Calculated properties

When the dissociation of [Au(NH3)2(H2O)2]³⁺ into [Au(NH3)2(OH)(H2O)]²⁺ and H⁺ in water is calculated with ωB97M-V/C-PCM//B3LYP-D4 with no outer waters and a literature proton hydration energy (remark: the same calculation in ωB97M-V/SMD missed its lab check), the −log₁₀ K_a (T = 25 °C) is -20.8. When the aqueous equilibrium [Fe(C2H3O2)(H2O)5]²⁺ ⇌ [Fe(C2H3O2)(OH)(H2O)4]⁺ + H⁺ (ligand, in any protonation state: acetate) is calculated with PBE0-D3(BJ)/SMD//B3LYP-D4 with 12 explicit outer waters (remark: the same calculation in ωB97M-V/SMD missed its lab check; the method's mean absolute error on like measurements is 2.2 log units), the −log₁₀ K_a (T = 25 °C) is 1.4. When the conversion of aqueous [Ce(C2HO4)(H2O)7]²⁺ to [Ce(C2O4)(H2O)6]⁺ and H⁺ accompanied by loss of one H2O (ligand, in any protonation state: oxalate) is calculated with r²SCAN-D4/SMD//B3LYP-D4 with 12 explicit outer waters (remark: the same calculation in ωB97M-V/SMD missed its lab check; the method's mean absolute error on like measurements is 2.6 log units; Ce's f orbital was held fixed, which can move it by several kJ/mol), the −log₁₀ K_a (T = 25 °C) is 0.0. When the reaction [CrF3(H2O)3](aq) ⇌ [CrF3(OH)(H2O)2]⁻(aq) + H⁺(aq) is calculated with PBE0-D3(BJ)/SMD//B3LYP-D4 with no outer waters and a literature proton hydration energy (remark: the same calculation in ωB97M-V/SMD missed its lab check; the method's mean absolute error on like measurements is 4.1 log units; a structure keeps a stray imaginary mode), the −log₁₀ K_a (T = 25 °C) is 9.2. When the dissociation of [In(C3H4N2)(H2O)5]³⁺ into [In(C3H4N2)(OH)(H2O)4]²⁺ and H⁺ in water (ligand, in any protonation state: imidazole) is calculated with r²SCAN-D4/SMD//B3LYP-D4 with 12 explicit outer waters (remark: the same calculation in ωB97M-V/SMD missed its lab check; the method's mean absolute error on like measurements is 2.6 log units), the −log₁₀ K_a (T = 25 °C) is 3.4. When the reaction [SnF(OH)3(H2O)2](aq) ⇌ [SnF(OH)4(H2O)]⁻(aq) + H⁺(aq) is calculated with PBE0-D3(BJ)/SMD//B3LYP-D4 with no outer waters and a literature proton hydration energy (remark: the same calculation in ωB97M-V/SMD missed its lab check; the method's mean absolute error on like measurements is 4.1 log units), the −log₁₀ K_a (T = 25 °C) is 6.1. When the reaction [Ru(OH)4(H2O)2](aq) ⇌ [Ru(OH)5(H2O)]⁻(aq) + H⁺(aq) is calculated with LC-ωPBE-D3(BJ)/SMD//B3LYP-D4 with no outer waters and a literature proton hydration energy (remark: the same calculation in ωB97M-V/SMD missed its lab check; the method's mean absolute error on like measurements is 4.1 log units), the −log₁₀ K_a (T = 25 °C) is 9.2. When the dissociation of [WO(O2)(OH)2(H2O)2] into [WO2(O2)(OH)]⁻, H⁺ and 2 H2O in water (ligand, in any protonation state: peroxide) is calculated with LC-ωPBE-D3(BJ)/SMD//B3LYP-D4 with no outer waters and a literature proton hydration energy (remark: the same calculation in ωB97M-V/SMD missed its lab check; the method's mean absolute error on like measurements is 4.1 log units), the −log₁₀ K_a (T = 25 °C) is -1.0.